Compound	Space group	Functional	Effective mass of electrons [m_0]
LiAsSeS	Pm	r2SCAN meta-GGA	0.14
KBiGeS₄	P2₁/c	r2SCAN+rVV10	0.63
C₃S₈	P1̄	r2SCAN+rVV10	2.10
ZrSe₂Br₂	P1̄	r2SCAN+rVV10	3.00
Ba3MgPtO6	R-3c	r2SCAN meta-GGA	7.10
Y₂O₂(SeO₄)	I4₁/acd	r2SCAN meta-GGA	0.84
Na₂CuRhCl₆	R3	r2SCAN meta-GGA	1.30
Pa₆NpN₁₂	R3̄	r2SCAN meta-GGA	37.00
PCl5	P4/n	r2SCAN+rVV10	2.10
Sr₂CmOsO₆	P2₁/c	r2SCAN meta-GGA	0.63
CsInCl₂	C2/m	r2SCAN+rVV10	0.85
Sr₂CuRuO₆	C2/m	r2SCAN meta-GGA	3.70